Computed values

r2SCAN (VASP, hop ceiling: 3, lattice side: 72) gives O$_{ads}$ on W(110) covered with one monolayer of Mo and then dosed with 116 L of O$_2$ at 400 K a differential E$_{ads}$(O) at final coverage of -3.40 eV and a mean ΔE$_{ads}$ per adsorbed O atom of -4.10 eV. BEEF-vdW (VASP) gives O/Rh(111) after exposure to 30 L of O$_2$ at 200 K a differential E$_{ads}$(O) at final coverage of -1.22 eV and a mean ΔE$_{ads}$ per adsorbed O atom of -1.71 eV. r2SCAN (VASP) gives O/W(110) after exposure to 3 L of O$_2$ at 350 K a differential E$_{ads}$(O) at final coverage of -4.31 eV and a mean ΔE$_{ads}$ per adsorbed O atom of -4.26 eV. the mean of r2SCAN and BEEF-vdW gives O/Pt(111) after exposure to 1 L of O$_2$ at 350 K (remark: a saddle wasn't confirmed) a differential E$_{ads}$(O) at final coverage of -1.08 eV and a mean ΔE$_{ads}$ per adsorbed O atom of -1.08 eV. PET-MAD (a learned potential) gives O/Nb(110) after exposure to 1000 L of O$_2$ at 400 K a differential E$_{ads}$(O) at final coverage of -4.93 eV and a mean ΔE$_{ads}$ per adsorbed O atom of -5.45 eV. BEEF-vdW (VASP) predicts that oxygen on Ni(111), after 30 L of O2 at 200 K has a differential E$_{ads}$(O) at final coverage of -2.17 eV and a mean ΔE$_{ads}$ per adsorbed O atom of -2.18 eV. r2SCAN (VASP) gives oxygen on a monolayer of Ru on Re(0001), after 300 L of O2 at 600 K a differential E$_{ads}$(O) at final coverage of -2.15 eV and a mean ΔE$_{ads}$ per adsorbed O atom of -2.54 eV. the mean of r2SCAN and BEEF-vdW predicts that O$_{ads}$ on Pt(111) covered with one monolayer of Rh and then dosed with 30 L of O$_2$ at 200 K has a differential E$_{ads}$(O) at final coverage of -1.60 eV and a mean ΔE$_{ads}$ per adsorbed O atom of -2.03 eV.